Computed values

When Y6CAs2S3 [C2/m] is calculated with SG4, the DOS within ~0.4 eV of EF is 0.252 states/eV per atom.
We ran rigid-ion Morse (force field) on cubic cobalt(II) oxide [Fm-3m, No. 225] (+0.8% biaxial strain in the (110) plane) (remark: not the ground state) and found that its energy relative to the unstrained structure is 1.220 meV atom⁻¹ and its average in-plane stress (tensile positive) is 2.534 GPa.
When ScLiAlSn [Pmmm, No. 47] (on the lattice of ScAgAlSn) is calculated with r²SCAN, the mean NN distance is 2.976 Å and the average nearest-neighbor distance at the 12-coordinate Li site is 3.017 Å.
We ran r²SCAN on Ag4SiGeS6 [P1, No. 1] (+2% uniaxial strain along [100]) and found that its volume per atom is 21.8 Å³/atom.
When MgV2O2F8 [C2/m, No. 12] (-1% biaxial strain in the (001) plane) is calculated with LDA, the calculated minimum direct band gap is 3.399 eV.
We ran MACE-MPA-0 (machine-learned potential) on Ni7Pt2 [P-31m] and found that its shear modulus (VRH average) is 86.46 GPa, its E_Hill is 228.6 GPa, its c11 is 355.8 GPa, its c12 is 169.3 GPa, its c13 is 130.0 GPa and its c33 is 360.0 GPa.
When AuPF6 [Fm-3m, No. 225] is calculated with r²SCAN (remark: doubtful), the hole effective mass (harmonic mean over directions) is 4.455 mₑ.
We ran r²SCAN on Pb2SnHgS4 [P2/m, No. 10] and found that its DOS within ~0.2 eV of EF is 0.089 states/eV per atom.
When Ti2RuRh5 [I4/mmm] is calculated with r²SCAN, the formation energy per atom is -0.59 eV atom⁻¹.
We ran r²SCAN+SOC on MgTi3Ru4 [R-3m, No. 166] (+2% biaxial strain in the (0001) plane) and found that its calculated band gap Eg is 0.00 eV.
We ran MS-B86bl on Cu2FeAlO4 [P-3m1, No. 164] (+3% biaxial strain in the (10-10) plane) and found that its magnetic moment is 0.12 μB per atom.
We ran GGA-PBEsol on AgCuCdSiTe4 [I-4] (-0.8% biaxial strain in the (001) plane) and found that its energy relative to the unstrained structure is 0.764 meV atom⁻¹ and its average in-plane stress (tensile positive) is -0.432 GPa.